Compound; Space group; Theory; Magnetic moment per atom [μB per atom]
AgGaSeS; P21/c, monoclinic; GGA-PBE; 0.00
Gd4TiO4Se4; C2/m; GGA-PBE; 0.00
RbInPb; P4/nmm; r²SCAN; 0.00
KMo2TeF5; P4/mmm, tetragonal; r2SCAN+U; 0.67